{"compound": "Si dangling bond back-bonded to three C atoms near the SiO₂/4H-SiC(11̄00) interface", "system": "0.2 Å into the 4H-SiC from interface 1, total charge 0, reaction: Si• + HF → Si-F + H", "method": "r2SCAN+rVV10", "remark": "one path at one site in one model; the released atom ends up bonded, not free; a higher saddle may be missing; not checked against measurements", "relative energy of the transition state (zero: separated neutral dangling bond and HF gas molecule) [eV]": 0.28}